{"formula": "the gas-phase silylation MoCl4 + SiHCl3 → Mo(SiCl3)Cl3 + HCl", "xc": "PW6B95-D3(BJ)//ωB97X-D3(BJ)", "remark": "not checked against measurements", "reaction enthalpy at 298 K [kJ/mol]": 70.2}
{"formula": "gas-phase ligand exchange between SiHCl3 and AlI3 to form SiCl3I and AlHI2", "xc": "ωB97X-D3(BJ)", "reaction entropy at 298 K and 1 bar [J/(mol K)]": 8.3, "zero-point contribution to the reaction enthalpy [kJ/mol]": -5.1}
{"formula": "H loss from cyclo[CH2CH2CHCHCH2CHCHCH]* to the surface, giving cyclo[CH2CHCHCH2CHCHCHCH]* + H*, on Cu(111)", "xc": "rev-vdW-DF2", "remark": "not checked against measurements", "reaction energy (each species adsorbed separately) [eV]": 0.34}
{"formula": "gas-phase dissociation Al(tBu)2⁺ → Al(tBu)⁺ + tBu", "xc": "ωB97M-V//ωB97X-D3(BJ)", "remark": "not checked against measurements", "dissociation energy at 0 K [eV]": 2.41}
{"formula": "amorphous In-Ga-Zn oxide (In:Ga:Zn = 1:4:1)", "case": "Zn atom (neighbours O at 1.98, 2.02, 2.07, 2.09 and 2.26 Å; nearest metal Zn at 2.87 Å; 4.93 Å from the defect) at an O vacancy (charge +1; the missing O was bonded to 1 In and 2 Ga; nearest metals In at 1.4 Å, Ga at 1.8 Å, Ga at 3.2 Å, Ga at 3.3 Å and Ga at 3.4 Å)", "xc": "HSE06 on r²SCAN geometries", "remark": "not checked against measurements; a learned potential made the glass; the isotropic part lacks core polarization; this form is never the stable one in HSE06", "isotropic ⁶⁷Zn hyperfine coupling [MHz]": 10.7, "principal ⁶⁷Zn hyperfine value (smallest in size) [MHz]": 10.1, "principal ⁶⁷Zn hyperfine value (middle in size) [MHz]": 10.2, "principal ⁶⁷Zn hyperfine value (largest in size) [MHz]": 12.0}
{"formula": "decomposition of surface-bound SiH(CH3)2 to surface-bound Si(CH3)2 and hydrogen adatom on Ni(111)", "xc": "r²SCAN+rVV10//rev-vdW-DF2", "remark": "not checked against measurements", "reaction energy (each species adsorbed separately) [eV]": -0.16}
{"formula": "Co", "sg": "P6_3/mmc", "case": "freestanding 1.39-nm-thick (0001)-oriented thin film, thickness of 7 atomic planes", "xc": "RPBE on rescaled PBEsol geometries", "largest atomic magnetic moment [μB]": 1.76, "lowest atomic magnetic moment (negative if opposed to the largest) [μB]": 1.66, "net sum of the atomic magnetic moments (per 7-atom cell) [μB]": 11.88}
{"formula": "Ti", "sg": "P6_3/mmc", "case": "bound vacancy–oxygen pair, equilibrated vacancies, P_O2 = 1 bar, provided no compound phase forms", "xc": "r2SCAN", "remark": "not checked against measurements; a site further from the vacancy may bind it more; beyond the dilute limit, so only a formal value", "log10 of the solubility in O atoms per host atom (100 °C)": 45.8, "log10 of the solubility in O atoms per host atom (400 °C)": 23.6, "log10 of the solubility in O atoms per host atom (800 °C)": 13.4}
{"formula": "C2H6 on unpassivated, bare Rh(111)", "case": "not dissociated, surface concentration 1.01E14 cm-2", "xc": "r²SCAN+rVV10", "remark": "this method missed its lab check", "adsorption energy (negative if bound) [eV]": -0.40}
{"formula": "4H-SiC(0001), with one OH on each top Si atom", "case": "recoil ejection of OH from the surface, single trajectory, recoil energy 6.957 eV, whole OH group kicked along the outward surface normal, 1 O–Si bond to the surface, group's O atom 0.41 Å below the topmost atom, 0.98 nm² cell, 0 K", "xc": "r²SCAN molecular dynamics", "gain in potential energy (at 6.34 fs) [eV]": 1.71, "gain in potential energy (at 13.87 fs) [eV]": 3.40, "gain in potential energy (at 22.73 fs) [eV]": 4.63, "gain in potential energy (at 33.23 fs) [eV]": 5.36, "gain in potential energy (at 46.73 fs) [eV]": 5.53, "gain in potential energy (at 61.73 fs) [eV]": 5.69}
{"formula": "CH3C(CH2)NC on Ni/Si-terminated NiSi(111) with 13.0 preadsorbed Si atoms per nm²", "case": "periodic surface cell of 1.16 square nanometres", "xc": "rev-vdW-DF2", "remark": "the surface itself rearranges", "shortest bond from adsorbate C to surface Si [Å]": 1.89, "longest C-N bond length within the adsorbate [Å]": 1.44, "longest C-C bond length within the adsorbate [Å]": 1.52}
{"formula": "Zn substitutional at the In site of freestanding single-layer InSe", "xc": "dielectric-dependent range-separated hybrid r²SCAN", "highest stable charge [e]": 1, "lowest stable charge [e]": -1}
{"formula": "wurtzite GaN", "case": "F-Sn pair (F_N–Sn_Ga), charge +1, atom: Sn with 3 N at 2.12 Å and 1 F at 2.75 Å, part of the defect", "xc": "PBEsol ΔSCF on r²SCAN geometries", "remark": "such values missed their lab check, which had only other elements", "core-level Sn 3d binding-energy shift (relative to Sn on Ga's site at charge +1) [eV]": -1.04}
{"formula": "reaction TaOBr2(g) + e⁻ → TaOBr⁺(g) + Br(g) + 2e⁻", "xc": "ωB97M-V//ωB97X-D3(BJ)", "remark": "not checked against measurements", "thermochemical threshold energy at 0 K [eV]": 12.39}
{"formula": "F on O's site in amorphous InGaZnO4 (cooled at 3 K/ps)", "case": "mean over sites, Fermi level at the conduction band minimum, against ½F2 and ½O2", "xc": "r2SCAN", "remark": "a learned potential made the glass; not checked against measurements; some sites trap no further electrons; some of its traps are shallow in r2SCAN, and may ionise in a larger cell", "formation energy (charge -1) [eV]": 0.84}
{"formula": "the gas-phase dissociative ionization e⁻ + MoCl4(NCMe)2 → MoCl3(NCMe)2 + Cl⁺ + 2 e⁻", "case": "NCMe: acetonitrile", "xc": "ωB97M-V//ωB97X-D3(BJ)", "remark": "not checked against measurements", "thermochemical threshold energy at 0 K [eV]": 15.76}